DFT results

## pristine W(110), surface W atom (bonded to H and 10 W, and to C of the adsorbate; level with the adsorbate-free surface's top heavy atom; one of 3 alike) beside reacted Pt(MeCp)Me3 (split into C8H13Pt (on W) and CH3 (on W)), coverage = 0.88/nm2
RPBE ΔSCF on r²SCAN+rVV10 geometries results
remark: its lab check passed, but had no case like this; other products may be lower
binding energy of the W 4f7/2 photoemission line (zero at the Fermi level, calibrated using one measured line): 31.21 eV
W 4f7/2 BE shift from the substrate signal: -0.18 eV